Simulation summary

crystal, symmetry, case, functional, remark, valence band maximum below the vacuum level [eV], observed
InN, -, "(110) film, about 8 Å thick, with Sc for the outermost In", PBEsol, -, 3.7, -
α-cristobalite GeO2, P41212, "(100) surface, 9.9 Å film", rSCAN, -, 8.8, -
Zn2CdMgO4 (010), Cm, thickness t = 5.0 Å, HSE06@PBE, -, 7.1, -
GeBiSbTe4, R3m, "nanosheet, N = 2 layers", LDA, -, 4.8, -
MoWS2Se2, Pm, "nanosheet, N = 2 layers", r²SCAN+D3(BJ), -, 5.4, -
Te2GeO6 (010), P2_1/c, thickness t = 10.3 Å, PBEsol, -, 6.8, -
Zn2STe (11-20), R3m, thickness t = 8.1 Å, HSE06@PBE, -, 6.0, -
wurtzite InSb (10-10), -, thickness t = 11.9 Å, PBEsol, -, 4.5, InSb (F-43m): ionisation energy 4.77 eV
NbTaLi2O6 (11-20), R-3, thickness t = 10.4 Å, HSE06@PBE, "doubtful: the cells may differ in a second way, such as a distortion that only some of them made, so their differences needn't come from the stated change", 8.0, -
Li4Cl3Br (010), C2/m, thickness t = 3.6 Å, PBE, -, 7.0, -
MgCaTe2 (11-20), P3m1, thickness t = 9.5 Å, AM05, -, 5.4, -
Ga3Al2AsSb4, Imm2, "(100) surface, 8.6 Å film", PBEsol, -, 4.7, -
TiZrSr2O6 (100), I4/m, thickness t = 11.2 Å, PBEsol, -, 6.2, -
MoO3-II, P21/m, "sheet, 2 layers", optB88-vdW, -, 8.5, MoO3 (Pnma): ionisation energy 9.5 eV
Cd3HgSeTe3, R3m, "(11-20) surface, 9.1 Å film", PBEsol, -, 5.3, -
rock-salt BaO (110), Fm-3m, thickness t = 11.7 Å, PBE, -, 2.7, BaO (Fm-3m): ionisation energy 5 eV (photoemission threshold)